First-principles data

According to PBEsol, rhombohedral KIrSe2 [R-3m, no. 166] has an energy of formation of -0.63 eV per atom.
According to optB86b-vdW, tetragonal Rh2Ni4In2BC [I4/mmm, no. 139] (remark: doubtful: it includes the strain energy of another functional's geometry) has an energy of formation of -0.17 eV per atom.
According to PBEsol, orthorhombic In5GaP5Sb [Pmm2, no. 25] has a shear modulus (Hill average) of 30.00 GPa, a Young's modulus (Hill average) of 77.70 GPa, a Poisson's ratio (Hill average) of 0.295, a Vickers hardness (empirical estimate) of 4.529 GPa, a longitudinal speed of sound in a polycrystal of 4.574 km/s and a transverse speed of sound in a polycrystal of 2.466 km/s.
At the PBEsol level, rhombohedral ordered Ga0.25Al0.75As0.75Sb0.25 [R3m, no. 160] shows a hole mass (harmonic mean over directions) of 0.159 m_e, a shear modulus (Hill average) of 36.76 GPa, a Young's modulus (Hill average) of 92.95 GPa, an elastic constant C11 of 120.9 GPa, an elastic constant C12 of 41.08 GPa and an elastic constant C13 of 34.70 GPa.